First-principles data

Formula & Space group & System & Functional & Remark & Result \\
\hline
zinc-blende MnN & F-43m & Co substituting for Mn, 1 in 16 & AM05 & doubtful: the average over energy may be far from the value at the Fermi level itself, and can even change the other way & average DOS within approximately ±0.4 eV of the Fermi level 0.902 states/eV per atom \\
tetragonal copper iron tin sulfide (Cu2FeSnS4) & P-42m & neutral tin interstitial (Sn_i), 32-atom cell & optPBE-vdW & - & average DOS within approximately ±0.4 eV of the Fermi level 0.438 states/eV per atom; DOS spin polarization near EF -5.84 %; total magnetization of the cell 1.824 μ_B; highest spin magnetic moment among all atomic sites 3.096 μ_B \\
monoclinic BaCoTe2O8 & C2/m & (100) surface, 8.4 Å film & HSE06 hybrid DFT & - & magnetization M 0.25 μB per atom \\
rhombohedral yttrium selenide (Y3Se2) & R-3c & (10-11) surface, 11.3 Å film & r2SCAN meta-GGA & - & vacuum work function 2.99 eV \\
monoclinic Ge5Si2C9 & Pm & lithium replacing silicon (Li_Si) (next to 1 C), 25% Li & GFN1-xTB (tight binding) & doubtful: it relaxed to a cell whose proportions differ from the given one's by over 8% & average DOS within approximately ±0.4 eV of the Fermi level 0.225 states/eV per atom \\
In4Ga4SSe7 & P1 & neutral Ga vacancy (site 1 of 4), 32-atom cell, from the pure elements & HSE06+D3(BJ) & doubtful: it includes the strain energy of another functional's geometry & E_f 2.95 eV \\
Cr3Si-type Mo3Al & - & bismuth replacing molybdenum (Bi_Mo), 4.17% Bi & OFR2 & - & average DOS within approximately ±0.4 eV of the Fermi level 0.550 states/eV per atom \\
ZrNbSe4 & P2/m & sheet, 1 layer & r2SCAN meta-GGA & doubtful: it includes the strain energy of another functional's geometry & E_form -1.20 eV per atom \\
full-Heusler MnRu2Sn & - & (110) surface, 6.5 Å film & r²SCAN+rVV10 & not the ground state; doubtful & DOS spin polarization near EF 27.50 % \\
CsCl-type CoSi & - & niobium replacing cobalt (Nb_Co), 12.5% Nb & HSE03 & doubtful & total magnetization of the cell 5.182 μ_B; highest spin magnetic moment among all atomic sites 1.160 μ_B \\
monoclinic Cu2HgSiS3Se & Cm & (010) surface, 7.8 Å film & HSE06 hybrid DFT & - & calculated lowest direct bandgap 2.203 eV \\
monoclinic indium aluminum fluoride (In2AlF6) & C2/m & (010) surface, 14.5 Å film & HSE06 hybrid DFT & doubtful: it includes the strain energy of another functional's geometry & surface energy per unit area 0.17 J m-2 \\